Simulation summary

Crystal  System  Theory  Remark  Energy of the separated products relative to the separated reactants [eV]
unsaturated bond on a Si atom bonded to three other Si atoms, close to the interface of SiO$_{2}$ on Si(001), model 3  0.8 Å into the Si from interface 2, total charge 0, reaction: Si• + HCl → Si-Cl + H  r²SCAN  one path at one site in one model; may include a change elsewhere in the stack; not checked against measurements  1.16
SiO$_{2}$ on biaxially strained Si$_{0.75}$Ge$_{0.25}$(110) (in-plane lattice constant of Si)  Si dangling bond (backed by three Si, a centre of the Pb family) near the interface, 0.7 Å into the Si0.75Ge0.25 from interface 2, total charge 0, reaction: Si• + H2 → Si-H + H  r²SCAN  one path at one site in one model; the same calculation in HSE06 missed its lab check  1.30
a Si dangling bond (backed by three Si) near the interface of HfSiO4 on Si(001)  0.5 Å into the Si from interface 2, the lower (001) face of Si against HfSiO4, total charge 0, reaction: Si• + HF → Si-F + H  r²SCAN+rVV10  one path at one site in one model; not checked against measurements  0.15
a Ga dangling bond (backed by three As) near the interface of Al2O3 on In0.5Ga0.5As(110)  1.2 Å into the In0.5Ga0.5As from interface 1, the upper (110) face of In0.5Ga0.5As against Al2O3, total charge 0, reaction: Ga• + H2 → Ga-H + H  r²SCAN  one path at one site in one model; not checked against measurements  1.69